* gas-phase dissociative ionization e⁻ + SeH(SMe) → SeH + SMe⁺ (rearranged) + 2 e⁻: PBE0-D3(BJ)//ωB97X-D3(BJ) (remark: not checked against measurements) 0 K thermochemical limit for the reaction 10.37 eV